Calculated properties

According to PET-OMat-S (machine-learned potential), La2Sb [I4/mmm, tetragonal] (+2% biaxial strain in the (001) plane) has an E_strain of 6.048 meV atom⁻¹ and a mean biaxial stress (tension positive) of 1.421 GPa.

At the DFT-r2SCAN level, Sr2RuSnO6 [I4/m, tetragonal] (at 10 GPa) (remark: doubtful: the run may have ended in a false, metastable or unconverged electronic or spin state) shows an electronic density of states near the Fermi level (within about 0.2 eV) of 0.496 states/eV per atom, a degree of spin polarisation around EF of -100 % and a highest spin moment of any atom of 1.089 μB.